Crystal  Space group  Functional  ⟨d_NN⟩ (Ca site, 9-fold coordination) [angstrom]
monoclinic Ca2MgB2O6  C2/m  DFT (PBEsol)  2.535